Calculated properties

We ran PET-MAD-S 1.6 (machine-learned potential) on the (112̄0) facet of rhombohedral Co1 O1 Pt1 Se1 in R3m (9.2 Å slab) and found that its surface energy σ is 0.94 J/m^2.

When the (100) facet of monoclinic Ni1 Ru1 in C2/m (4.2 Å slab) is calculated with SevenNet-0 (machine-learned potential), the surface energy σ is 2.04 J/m^2.

We ran PBEsol on the (0001) facet of trigonal Ga3 Pt2 in P3̄m1 (20.9 Å slab) and found that its surface energy σ is 1.21 J/m^2.

When the (100) surface of Sc5AlN6 in C2/m (4.7 Å film) is calculated with PET-OMAD-S+D3(BJ) (machine-learned potential), the surface energy σ is 3.72 J/m^2.

We ran PBEsol on the (110) surface of L10 NiCu in P4/mmm (10.5 Å film) and found that its surface energy σ is 2.25 J/m^2.

We ran PBE on the (010) facet of monoclinic Mg3 S1 Se5 Zn3 in Cm (18.5 Å slab) and found that its surface energy σ is 0.35 J/m^2.

We ran PBE+D3(BJ) on the (100) facet of orthorhombic Li₂GeO₃ (lithium metagermanate) in Cmc2₁ (9.7 Å slab) (remark: doubtful: it includes the strain energy of another functional's geometry) and found that its surface energy σ is 0.95 J/m^2.

We ran r2SCAN on the (010) facet of monoclinic Al2 Ge1 O7 Si1 in Cm (3.9 Å slab) and found that its surface energy σ is 2.38 J/m^2.

We ran LDA on the (010) facet of monoclinic ordered In₀.₇₅Al₀.₂₅As in Cm (8.4 Å slab) and found that its surface energy σ is 0.68 J/m^2.

We ran revPBE on the (010) surface of GeSc2SeTe3 in Imm2 (8.8 Å film) (remark: doubtful: it includes the strain energy of another functional's geometry) and found that its surface energy σ is 0.21 J/m^2.

When the (112̄0) facet of rhombohedral ordered In₀.₄Ga₀.₆As in R3m (4.2 Å slab) is calculated with PBE, the surface energy σ is 0.37 J/m^2.

When the (100) facet of CrB-type nickel monoboride (7.2 Å slab) is calculated with PBEsol, the surface energy σ is 2.67 J/m^2.

Experimentally, Au (Fm-3m) has a mean surface energy of 1.41 J/m² (near melting point). When the (001) surface of Au in I4/mmm (8.6 Å film) is calculated with LDA (remark: doubtful: it includes the strain energy of another functional's geometry), the surface energy σ is 1.62 J/m^2.

We ran PET-OMat-S (machine-learned potential) on the (100) facet of tetragonal ordered AlP₀.₄As₀.₆ in I4̄m2 (5.9 Å slab) and found that its surface energy σ is 0.81 J/m^2.

When the (100) facet of orthorhombic Ge1 Pd1 Pt1 Si1 in Pmn2₁ (7.2 Å slab) is calculated with PBEsol (remark: doubtful: it includes the strain energy of another functional's geometry), the surface energy σ is 1.59 J/m^2.

When the (100) surface of InBi in P4/nmm (4.9 Å film) is calculated with PBEsol, the surface energy σ is 0.41 J/m^2.

When the (110) facet of tetragonal Al5 Ni4 Pt1 in P4/mmm (8.2 Å slab) is calculated with r2SCAN (remark: doubtful: it includes the strain energy of another functional's geometry), the surface energy σ is 1.63 J/m^2.

When the (010) facet of C54 titanium digermanide in Fddd (10.7 Å slab) is calculated with PBEsol, the surface energy σ is 1.57 J/m^2.

We ran PET-OMat-S (machine-learned potential) on the (110) facet of sinoite (disilicon dinitride oxide) (18.9 Å slab) and found that its surface energy σ is 1.87 J/m^2.

When the (110) facet of rutile stannic oxide in P4₂/mnm (13.5 Å slab) is calculated with MACE-MPA-0 (machine-learned potential), the surface energy σ is 1.05 J/m^2.

We ran r2SCAN on the (112̄0) facet of CuPt-ordered In₀.₅Al₀.₅P in R3m (10.1 Å slab) (remark: doubtful: it includes the strain energy of another functional's geometry) and found that its surface energy σ is 0.82 J/m^2.

We ran PET-OMat-S (machine-learned potential) on the (100) facet of tetragonal Ag3 In1 in I4/mmm (4.2 Å slab) and found that its surface energy σ is 0.72 J/m^2.

We ran PET-MAD-S 1.6 (machine-learned potential) on the (001) facet of perovskite cadmium metastannate (11.1 Å slab) and found that its surface energy σ is 1.38 J/m^2.

When the (100) facet of orthorhombic ordered Zr₀.₅Ti₀.₅O₂ in Pmn2₁ (7.8 Å slab) is calculated with SevenNet-l3i5 (machine-learned potential), the surface energy σ is 0.41 J/m^2.

When the (112̄0) facet of rhombohedral ordered AlP₀.₅As₀.₂₅Sb₀.₂₅ in R3m (8.1 Å slab) is calculated with revTPSS (remark: doubtful: it includes the strain energy of another functional's geometry), the surface energy σ is 0.66 J/m^2.

When the (110) facet of chalcopyrite magnesium silicon arsenide in I4̄2d (8.4 Å slab) is calculated with revPBE+D3(BJ) (remark: doubtful: it includes the strain energy of another functional's geometry), the surface energy σ is 0.98 J/m^2.

When the (112̄0) facet of rhombohedral Ge1 Pb4 Se1 Te4 in R3m (4.4 Å slab) is calculated with PBEsol, the surface energy σ is 0.25 J/m^2.

When the (110) facet of tetragonal ordered Hf₀.₅Zr₀.₅C in P4/mmm (7.0 Å slab) is calculated with PW91 (remark: doubtful: it includes the strain energy of another functional's geometry), the surface energy σ is 1.77 J/m^2.

When the (111) facet of L12 CuNi₃ (6.0 Å slab) is calculated with r2SCAN (remark: doubtful: it includes the strain energy of another functional's geometry), the surface energy σ is 1.94 J/m^2.

We ran PET-OMAD-S (machine-learned potential) on the (010) facet of monoclinic Cd2 S1 Te2 Zn1 in Cm (4.4 Å slab) and found that its surface energy σ is 0.25 J/m^2.

In experiments on SiO2 (phase not stated), the mean surface energy is 0.287 J/m² (surface free energy in vacuo). We ran PBE on the (010) surface of SiO2 in Pna21 (7.1 Å film) (remark: doubtful: it includes the strain energy of another functional's geometry) and found that its surface energy σ is 1.82 J/m^2.

When the (001) facet of B20 rhodium germanide in P2₁3 (9.7 Å slab) is calculated with PBEsol, the surface energy σ is 1.35 J/m^2.